Calculated properties

At the PBEsol level, MnFePtNi [Pmmm, orthorhombic] (+2.4% biaxial strain in the (010) plane, other dimensions held) shows a net magnetization of 1.84 μ_B/atom.
At the HSEsol level, KCoF3 [P4/mmm, tetragonal] (-3% uniaxial strain along [100], other dimensions held) shows a net magnetization of 0.00 μ_B/atom.
At the PBEsol+U level, NaY2FeO6 [R-3] (+1.5% uniaxial strain along [0001]) shows a net magnetization of 0.30 μ_B/atom.
According to r2SCAN, GeFe2O4 [Fd-3m, cubic] (spins ferromagnetic) has a net magnetization of 1.14 μ_B/atom.